First-principles data

At the r²SCAN level, YScIn in P6_3/mmc shows a Curie temp. of 118 K, a mean-field estimate of the ordering temperature of 194 K and a Curie-Weiss temperature θCW of 194 K.
At the r2SCAN+rVV10 with HSE06 band edges level, Mn on Cu's site in Cu2CdGeTe2Se2 in Fmm2 (in the growth that favours it most) (remark: further charges may be stable) shows an E_form at the VBM (q = +1) of 0.30 eV.